Simulation summary

Task: estimate the r²SCAN result for a neutral Zr-on-Nb antisite in Zr2Ti2NbN5 in R3m (40-atom cell).
Answer: average outward relaxation of the first-neighbor shell around the defect 0.018 angstrom

Q: What does GGA-PBEsol give for BaMn3As3 (0001) in P63/m (4.1 Å thick)?
A: The total magnetic moment per atom is 0.00 μB per atom.

Task: estimate the r2SCAN+rVV10 result for As substituting for S (site 3 of 5) in a sheet of Hf2Zr2S5Te3 (1 in 15).
Answer: work function Φ 5.57 eV

Task: estimate the r2SCAN+D3(BJ) result for Ga4Ge4TeS3 in Pm.
Answer: ΔH_f -0.45 eV per atom

Task: estimate the DFT-LDA result for Hf2ZrNi (110) in P4/mmm (4.5 Å thick) (remark: doubtful: it includes the strain energy of another functional's geometry).
Answer: surface energy σ 1.81 J m-2

Task: estimate the GGA-PBEsol result for IrNi5 in Cm.
Answer: calculated band gap E_g 0.00 eV

Q: What does rev-vdW-DF2 give for a neutral molybdenum vacancy (V_Mo) in MoTiTe4 in P-6m2 (supercell size: 24 atoms)?
A: The N(E) within ~0.4 eV of E_F is 0.740 states/eV per atom.

Task: estimate the r2SCAN+rVV10 result for Fe substituting for Ge in MnCo2Ge in Fm-3m (1 in 8).
Answer: N(E) within ~0.4 eV of E_F 0.389 states/eV per atom, spin polarization near the Fermi level 55.31 %, total spin magnetic moment of the cell 44.04 Bohr magnetons and highest spin magnetic moment among all atomic sites 3.228 Bohr magnetons

Task: estimate the DFT-LDA result for substitutional tungsten on the aluminum site (W_Al) in AlSb (1 of 27 replaced) (remark: doubtful: it includes the strain energy of another functional's geometry).
Answer: energy of substitution 4.39 eV

Q: What does GGA-PBEsol give for a film with its surfaces parallel to the (100) planes of Ir2CoNi (approximately 7 Å thick)?
A: The N(E) within ~0.2 eV of E_F is 1.582 states/eV per atom, the spin polarization near the Fermi level is -29.29 % and the highest spin magnetic moment among all atomic sites is 1.667 Bohr magnetons.

Task: estimate the r2SCAN+D3(BJ)-ATM+SOC result for Se substituting for Te (next to 3 Cd and 1 Hg) in MgCd2Hg4Te7 in Cm (1 in 21) (remark: doubtful: it includes the strain energy of another functional's geometry).
Answer: energy of substitution -0.28 eV

Task: estimate the GGA-PBEsol result for substitutional palladium on the aluminum site (Pd_Al) (site 2 of 3) in Al4CO4 in Cmc21 (1 of 24 replaced).
Answer: calculated HOMO-LUMO energy gap ΔE_HL 0.471 eV